Computed values

r2SCAN meta-GGA gives MgSi7C7(11-20) (space group #156) a work function of 5.04 eV.
r²SCAN+U predicts that Mo7WO24 (space group #1) has a shear modulus of 36 GPa and a Young's modulus of 80 GPa.
HSE06 hybrid DFT gives Ga2LiCsS2Br4 (space group #1) a computed least direct gap of 4.47 eV, a computed band gap with spin-orbit coupling of 4.34 eV, a density of 3.51 g/cm³ and an energy above competing phases of 36 meV/atom.
DFT (PBEsol) predicts that Hf3BeB5 (space group P-62m) has a volume of 10.1 Å³/atom.
r2SCAN meta-GGA gives Hf3Te5S (space group P3m1) a magnetic moment of 0.00 μB/atom.
r²SCAN, harmonic predicts that CsBaP (space group F-43m) (element: Ba) has a lowest optical phonon at Γ (negative if imaginary) by r2SCAN of 68 cm⁻¹, a highest phonon at Γ without the LO shift by r2SCAN of 162 cm⁻¹, a lowest phonon among the waves that double the cell (negative if imaginary) by r2SCAN of 29 cm⁻¹, a most imaginary phonon (negative, or 0 if there is none) by r2SCAN of 0 cm⁻¹, a top of the phonon spectrum by r2SCAN of 210 cm⁻¹ and a mean phonon frequency by r2SCAN of 94 cm⁻¹.
r2SCAN meta-GGA predicts that YNa2O2F (space group #164) has a bulk modulus of 76 GPa.
r2SCAN meta-GGA gives TaSn2Pb4SbO13 (space group #4) a magnetic moment of 0.00 μB/atom.
r²SCAN+rVV10 predicts that Er5Hg2Te2 (space group Cmce) has a density of 10.37 g/cm³, an energy above competing phases of -9 meV/atom and a states at Fermi level of 0.43 per eV per atom.
r2SCAN meta-GGA predicts that ZrGd2O5 (space group #63) (remark: without LO-TO splitting) has a highest zone-center phonon of 689 cm-1.
r²SCAN+U predicts that V2MnO6 (space group #12) has a density of 3.57 g/cm³ and an energy above competing phases of -13 meV/atom.
Boltzmann equation in r²SCAN+U gives Ti2MnGeO6 (space group #146) a share of the lattice thermal conductivity that is tunnelling between modes at 300 K by the Boltzmann equation in r2SCAN+U of 41.98 % and a mean width of the phonons, as a share of their frequency, at 300 K by the Boltzmann equation in r2SCAN+U of 7.75 %.
r²SCAN+rVV10 predicts that Ni2Zr3S6 (space group R3) has an electron mass in the lightest direction of 0.65 mₑ, an electron mass in the heaviest direction of 1.01 mₑ, an electrons' distance to the next band at their edge of 0.70 eV, an electrons' least distance to the next band, among the states near their edge of 0.29 eV, a distance from the electrons' edge to the other spin's of 0.00 eV and a hole mass in the lightest direction of 0.29 mₑ.
r2SCAN meta-GGA predicts that V2B3 (space group Cmcm) has a magnetic moment of 0.00 μB/atom.
r²SCAN+rVV10 predicts that Sn4InSb7 (space group #156) has a formation energy of 0.05 eV/atom.
r2SCAN meta-GGA gives LaRuB4 (space group Pbam) a formation energy of -0.52 eV/atom.
r2SCAN meta-GGA predicts that LuTaP2 (space group P63/mmc) (temperature: 300) has a share of the heat-carrying phonons' scattering that is by four-phonon collisions at 300 K by the Boltzmann equation in r2SCAN of 37.4 % and a free path beyond which half of the heat is carried at 300 K by the Boltzmann equation in r2SCAN of 135.1 nm.
r²SCAN+rVV10, without spin-orbit coupling, averaged at 300 K, over all directions gives PtAsP (space group P213) a mean hole mass of 0.23 mₑ.
r2SCAN meta-GGA predicts that Co2CuO4 (space group #141) has a formation energy of -1.19 eV/atom.
r2SCAN meta-GGA gives spinel Co2ZnO4 (temperature: 300, grain: 1000) a lattice thermal conductivity along c at 300 K by the Boltzmann equation in r2SCAN of 57.82 W/(m K).
full matrix elements in PBEsol, on HSE06's bands gives MgSnSb2 (space group I-42d) (carriers: electrons) an electron mobility from full matrix elements of 690 cm²/(V s).
r2SCAN meta-GGA predicts that IrSc6O12 (space group #148) has a largest atomic moment of 1.18 μB, a magnetisation of 0.00 T and a lead of parallel spins over the best other order of -4 meV per magnetic atom.
HSE06 hybrid DFT gives Mg6NO10H7F4 (space group #4) a computed band gap of 4.80 eV.
r²SCAN+U gives MnBiPbO4 (space group #14) an energy above competing phases of 21 meV/atom.